Calculated properties

Within PBEsol, the (110) face of Hf5Sr in P2/m (8.3 Å film) is found to have a D(E) averaged from about 0.2 eV below to about 0.2 eV above E_F of 1.372 states/eV per atom.
Within PBEsol, the (001) face of orthorhombic iron ditelluride (9.7 Å film) (remark: doubtful) is found to have a D(E) averaged from about 0.2 eV below to about 0.2 eV above E_F of 0.929 states/eV per atom.
Within PBEsol, the (010) surface of Hf2ZrTi2N5 in Imm2 (4.4 Å film) is found to have a D(E) averaged from about 0.2 eV below to about 0.2 eV above E_F of 0.566 states/eV per atom.
Within PBE, the (110) surface of TiCo2Al in P4/mmm (8.3 Å film) is found to have a D(E) averaged from about 0.2 eV below to about 0.2 eV above E_F of 0.525 states/eV per atom and a largest local spin magnetic moment μ_spin of 0.000 Bohr magnetons.
The (10-10) surface of Au5CuSn6 in P-3m1 (3.7 Å film) was studied in vdW-DF-C09, where its D(E) averaged from about 0.2 eV below to about 0.2 eV above E_F equals 0.567 states/eV per atom.
SnMoS4 in Cm was studied in LDA, where its D(E) averaged from about 0.2 eV below to about 0.2 eV above E_F equals 0.337 states/eV per atom.
A (001)-oriented film of wolfram (about 14 Å thick, with Mo for the outermost W) was studied in PBEsol, where its D(E) averaged from about 0.2 eV below to about 0.2 eV above E_F equals 0.678 states/eV per atom.
Within PBE+D3(BJ), a freestanding sheet of TiSTe in P3m1 (2 layers) is found to have a D(E) averaged from about 0.2 eV below to about 0.2 eV above E_F of 0.444 states/eV per atom.
Within PBEsol, monoclinic cobalt monogermanide is found to have a D(E) averaged from about 0.2 eV below to about 0.2 eV above E_F of 0.591 states/eV per atom.
Within r2SCAN, NaKGe7 in P3m1 (remark: doubtful) is found to have a D(E) averaged from about 0.2 eV below to about 0.2 eV above E_F of 0.270 states/eV per atom.
Within PBE, zirconium disilicide in Fddd is found to have a D(E) averaged from about 0.2 eV below to about 0.2 eV above E_F of 0.343 states/eV per atom.
Within LDA, a (11-20)-oriented film of palladium monotelluride (about 10 Å thick) is found to have a D(E) averaged from about 0.2 eV below to about 0.2 eV above E_F of 0.588 states/eV per atom.
The (110) face of Hg2K in Imma (6.7 Å film) was studied in PBE (remark: doubtful), where its D(E) averaged from about 0.2 eV below to about 0.2 eV above E_F equals 0.547 states/eV per atom.
A (001)-oriented film of manganese monoboride (about 8 Å thick, with Co for the outermost Mn) was studied in r2SCAN, where its D(E) averaged from about 0.2 eV below to about 0.2 eV above E_F equals 0.482 states/eV per atom, its electron spin polarization in an energy window around E_F equals -30.22 % and its largest local spin magnetic moment μ_spin equals 2.649 Bohr magnetons.
The (100) surface of Fe2PtPd in I4/mmm (5.7 Å film) was studied in PBEsol, where its D(E) averaged from about 0.2 eV below to about 0.2 eV above E_F equals 0.891 states/eV per atom, its electron spin polarization in an energy window around E_F equals -66.93 % and its largest local spin magnetic moment μ_spin equals 3.124 Bohr magnetons.
Within PBEsol, the (010) face of CrWSi4 in C2/m (9.4 Å film) (remark: doubtful) is found to have a D(E) averaged from about 0.2 eV below to about 0.2 eV above E_F of 0.634 states/eV per atom.
Within PBEsol, the (001) face of lautite (CuAsS) in Pnma (10.7 Å film) is found to have a D(E) averaged from about 0.2 eV below to about 0.2 eV above E_F of 0.425 states/eV per atom.
Within PBE, a (110)-oriented film of copper (about 10 Å thick) (remark: doubtful) is found to have a D(E) averaged from about 0.2 eV below to about 0.2 eV above E_F of 0.306 states/eV per atom.
Within PBE, a (100) film of MoSi2 (about 8 Å thick, with Nb for the outermost Mo) is found to have a D(E) averaged from about 0.2 eV below to about 0.2 eV above E_F of 0.625 states/eV per atom and a largest local spin magnetic moment μ_spin of 0.001 Bohr magnetons.
Within RPBE, the (001) surface of bcc Fe in Im-3m (8.5 Å film) is found to have a D(E) averaged from about 0.2 eV below to about 0.2 eV above E_F of 0.908 states/eV per atom, an electron spin polarization in an energy window around E_F of -51.89 % and a largest local spin magnetic moment μ_spin of 3.134 Bohr magnetons.
The (001) surface of rock-salt YBi in Fm-3m (6.3 Å film) was studied in PBE (remark: doubtful), where its D(E) averaged from about 0.2 eV below to about 0.2 eV above E_F equals 0.116 states/eV per atom.
Within PBE, the (101) face of CuAl2-type chromium diantimonide in I4/mcm (8.6 Å film) is found to have a D(E) averaged from about 0.2 eV below to about 0.2 eV above E_F of 0.783 states/eV per atom, an electron spin polarization in an energy window around E_F of 21.56 % and a largest local spin magnetic moment μ_spin of 2.922 Bohr magnetons.
Within revPBE, the (001) face of C49-titanium disilicide (8.8 Å film) is found to have a D(E) averaged from about 0.2 eV below to about 0.2 eV above E_F of 0.333 states/eV per atom.
The (100) face of Bi4AuSn4Cu in C2 (9.9 Å film) was studied in r2SCAN, where its D(E) averaged from about 0.2 eV below to about 0.2 eV above E_F equals 0.358 states/eV per atom.